amorphous Ga-Zn oxide (Ga:Zn = 5:1), 12 O atoms (those within 4 Å of the defect) at interstitial H (charge -1; as H on metal; nearest metals Zn at 1.7 Å, Ga at 1.7 Å, Ga at 2.6 Å, Ga at 2.6 Å and Ga at 3.3 Å) by DFT-r2SCAN (remark: not checked against measurements; a learned potential made the glass; usually not the lowest form at this charge; without the cell's charged background, about 0.2 eV higher per unit of positive charge) → average initial-state O 1s core-level binding energy shift relative to the same atoms in the defect-free structure -0.17 eV
polar orthorhombic (Pca21) ZrO2, (101) film at -1% biaxial strain, uniform polarization reversal with oxygen crossing the cation planes, through Pbcm by r2SCAN+rVV10 (remark: this method missed its lab check; real films switch at far lower fields) → intrinsic coercive field from the maximum slope of the switching path, forward 13.1 MV/cm, intrinsic coercive field from max. dE/dP along the path, backward switching 13.1 MV/cm
iodine transfer from adsorbed SiHI2 to the Si-terminated HfSi(210) surface (b < c < a setting) to form adsorbed SiHI by RPBE//rev-vdW-DF2 (remark: not checked against measurements; an adsorbate has partly split) → reaction energy with each species adsorbed separately -0.27 eV
V_O + N near the interface of a-SiO2 on a-InGaZnO4 (model 2), 0.5 Å into the a-SiO2 from interface 2 by DFT-HSE06 (remark: one site in one model; the passivant doesn't stay bonded at the defect; includes a wider rearrangement of the stack; an unsure charge correction; this method missed its lab check) → (+5/+4) charge transition level above the a-InGaZnO4 VBM 0.55 eV
AlN, Al-site Zr neighboring N-site C (ZrAl–CN), charge +1, spin 1/2, about C3v symmetry, nucleus: Zr with 3 N at 2.04 Å and 1 C at 2.10 Å, part of the defect, 2.1 Å from the atom with the most spin by PBEsol on HSE06 geometries (remark: the isotropic part is numerically unsure by about 3 MHz; the isotropic part lacks core polarization) → isotropic component of the ⁹¹Zr hyperfine tensor -277 MHz
Na on Ta's site in amorphous Ru37Ta37N26, mean over sites by DFT-r2SCAN (remark: not checked against measurements; a learned potential made the glass; only 1 site gave a value; sites were chosen for an easy hop of the host's atom) → E_bind to an adjacent Ta vacancy (> 0 for attraction) -0.33 eV, ΔE_a vs Ta self-diffusion, vacancy hop (barrier difference − binding) -0.69 eV
hydroxylated monoclinic HfO2(001), with 7.6 bridging OH per nm², C atom (in C4HF6; bonded to H, F and 2 C) of reacted hexafluorobutadiene (turned into C4HF6 (with H from the slab, on Hf and O)), coverage 0.95 per nm² by PBEsol ΔSCF on r2SCAN+rVV10 geometries (remark: its lab check passed, but had no case like this; other products may be lower) → C 1s core ionization energy (relative to the vacuum level of the surface with no adsorbate, calibrated using one experimental peak) 292.77 eV
CH3CHC* on Al/Cu-terminated θ-CuAl2(101) by rev-vdW-DF2 → net charge of the adsorbed species by Bader analysis -1.39 e, work-function difference between the surface with and without the adsorbate, one adsorbate per 1.41 nm² -0.25 eV, maximum harmonic vibrational wavenumber of the adsorbate 3002 cm^-1
Cu diffusion in the fcc Au matrix, away from grain boundaries by DFT-PBEsol (remark: the same calculation in r2SCAN missed its lab check) → E_a (diffusion, incl. any defect formation) 1.25 eV
near-surface diffusion of N away from the bulk in Ni/Si-terminated NiSi(010), b < a < c, 1.7×10¹⁴ N atoms/cm², outward from the best site 2.15 to 4.3 Å down to the best site in the top 2.15 Å by rev-vdW-DF2 (remark: not checked against measurements; run without spin, though it may be magnetic; the saddle leads to a state with a displaced host atom; not the effective barrier, as the route passes a lower minimum that would trap the atom) → transition-state energy relative to the initial state, excluding zero-point energy 0.42 eV
GaP, Ga-site Os (OsGa), total magnetic moment 2 μB for q = -1 and 3 μB for q = -2 by DFT-r2SCAN (remark: the spin is unsure) → ΔQ in the one-dimensional configuration coordinate diagram (-1/-2) 1.76 amu^½ Å, largest atomic displacement between the -1 and -2 charge states 0.09 Å
conversion of surface-bound cyclo[CCH2CH2CHCHCHCH2CH] to cyclo[CCH2CH2CCHCH2CHCH] by O adatoms, with OH* as co-product, on Ir(100) by r2SCAN+rVV10//rev-vdW-DF2 (remark: the same calculation in rev-vdW-DF2 missed its lab check) → activation energy relative to the separately adsorbed reactants 0.84 eV
2H-WS2 (P63/mmc) with a substitutional Ru_W density of 7.7×10²⁰ cm⁻³ (4.17% of the W sublattice), bulk layered crystal, periodic neutral dopants, undoped r2SCAN+rVV10 lattice, site symmetry mm2, no SOC by r2SCAN on r2SCAN+rVV10 geometries (remark: not checked against measurements; another form is close in energy, and other methods may prefer it; the valence band edge is ill-defined) → calculated band centre of the second-lowest impurity band in the band gap above the VBM 0.97 eV, calculated second-lowest gap impurity band minimum relative to the VBM 0.79 eV, calculated top of the second-lowest impurity band in the band gap, measured from the valence band maximum 1.05 eV, filling of the second-lowest dopant-induced band in the gap 0.0 %, percentage of the second-lowest gap impurity band residing on the Ru atom 26 %, localization on the atoms neighbouring Ru of the second-lowest in-gap impurity band 14 %
cubic Al in Fm-3m, Cu randomly substituted for Al, 12.0 defects per 100 lattice sites by r2SCAN on PBEsol geometries → approximate percentage of the projected density of states at E_F on Al atoms 69 %, approximate percentage of the projected density of states at E_F on Cu atoms 31 %
the reaction cyclo[CCH2CHCHCCH2CHCH]* + O* → cyclo[CCH2CHCHCCHCHCH]* + OH* on Rh(100) by rev-vdW-DF2 (remark: a lower path, on which other bonds change too, may exist) → TS C···H distance (bond cleavage) 1.42 Å, forming H-O bond distance at the TS 1.20 Å, TS imaginary mode frequency with a frozen slab (absolute value) 1352 cm^-1, Bader charge on the adsorbate in the transition state (net) -1.01 e, ΔZPE‡ (forward) -0.14 eV
gaseous YH(NEtMe)2, name: bis(ethylmethylamido)hydridoyttrium by binary-encounter-Bethe (BEB) theory on Hartree-Fock orbitals with an ωB97M-V threshold (remark: not checked against measurements) → maximum total electron-impact ionization cross section 25.8 Å², electron energy at the peak of the ionisation cross section 74 eV
bare, unpassivated (110) GaAs, F atom (bonded to 2 Ga of the surface) of reacted SF6 (split into F3S (with no bond to the surface) and 3 × F (on Ga)), surface coverage 0.74 nm⁻² by r2SCAN+rVV10 (remark: other products may be lower) → min. F-Ga bond length (to surface) 1.97 Å, longest F–Ga(surf) bond length 2.15 Å, vertical distance above the highest heavy atom of the adsorbate-free surface -0.9 Å
amorphous mixed oxide of indium, gallium and zinc in the atomic proportions 5:1:3, In atom (with a share of the trapped electrons; neighbours O at 2.12, 2.14, 2.31 and 2.56 Å; nearest metal In at 2.83 Å; 1.66 Å from the defect) at an O vacancy holding one H (charge -1; as H on metal; the missing O was bonded to 2 In and 2 Zn; nearest metals In at 1.7 Å, In at 2.0 Å, Zn at 2.3 Å, Zn at 2.9 Å and Ga at 3.6 Å) by HSE06 on r2SCAN geometries (remark: such values missed their lab check, which had only other elements; a learned potential made the glass; it may ionize in a larger cell; metals trap two of the electrons, and in HSE06 such forms are almost never as stable as charge +1; the sign means little, as η is near 1) → ¹¹⁵In quadrupolar coupling constant C_Q 318 MHz, EFG tensor asymmetry 0.85
the reaction Ru(Me-amd)2(CO)2* → Ru(Me-amd)2(CO)* + CO* on Al-terminated RuAl(100) precovered with 14.9 Al per nm², 1.61 nm² cell, Me-amd: N,N'-dimethylacetamidinate by harmonic transition-state theory on optB88-vdW//rev-vdW-DF2 (remark: the same calculation in rev-vdW-DF2 missed its lab check on clean surfaces' barriers; the saddle has no imaginary mode on a rigid slab; the surface itself rearranges; the layer is metastable; an earlier saddle may be higher; may be too fast, as any rise to the separated fragments isn't counted) → log10 of the reaction probability per incident gas molecule at 300 °C 0.0
amorphous In-Zn-O with In:Zn = 1:1, Zn atom (bonded to 4 O; 3.09 Å from the defect) at an O vacancy holding one H (charge -1; as H on metal; the missing O was bonded to 1 In and 2 Zn; nearest metals Zn at 1.7 Å, In at 1.9 Å, Zn at 2.0 Å, Zn at 3.1 Å and Zn at 3.4 Å) by DFT-r2SCAN (remark: such values missed their lab check; a learned potential made the glass; it may ionize in a larger cell; metals trap two of the electrons, and in HSE06 such forms are almost never as stable as charge +1) → ⁶⁷Zn quadrupole coupling constant (C_Q) -29.7 MHz, EFG tensor asymmetry 0.21
amorphous In-Ga-O with In:Ga = 2:1, In atom (bonded to 6 O; to 5 O without the defect; 2.53 Å from the defect) at interstitial H (charge +1; as a hydroxyl; nearest metals In at 2.5 Å, In at 2.5 Å, In at 2.8 Å, In at 3.0 Å and In at 3.1 Å) by HSE06 on r2SCAN geometries (remark: such values missed their lab check, which had only other elements; a learned potential made the glass) → ¹¹⁵In quadrupolar coupling constant C_Q 297 MHz
amorphous Ga-Zn-O with Ga:Zn = 1:5, O atom (neighbours Zn at 1.92 Å (which has 4 O), Ga at 1.96 Å (5 O), Zn at 2.05 Å (4 O), Zn at 2.11 Å (4 O)), undefected host, quenched structure no. 6 by HSE06 ΔSCF on r2SCAN geometries (remark: not checked against measurements; a learned potential made the glass) → O 1s core-level binding energy shift relative to the O average in the defect-free film 0.07 eV
α-cristobalite SiO2(101) with 4.9 single silanols per nm², band of the umbrella of CH3 bonded to N (6 modes per cell) at the reacting site before the step O-Mo(NMe2)3* → O-MoH(NMe2)2* + MeN=CH2 (earlier: Mo(NMe2)4 binds at O-H and loses NMe2 as HNMe2), 1.6 nm² cell by DFT-PBEsol (remark: such values missed their lab check in r2SCAN+rVV10) → mean harmonic wavenumber weighted by IR intensity 1361 cm^-1
oxidative addition reaction CoH(PF3)3 + CH3CH2I → CoH(C2H5)I(PF3)3 in the gas phase by ωB97X-D3(BJ) → atomic charge of Co in the first reactant from Hirshfeld population analysis -0.18 e, d(C–I) of the reacting bond in the second reactant 2.13 Å, Mayer bond order of the second reactant's reacting carbon–iodine bond 1.03, C Hirshfeld charge (reaction site, second reactant) -0.08 e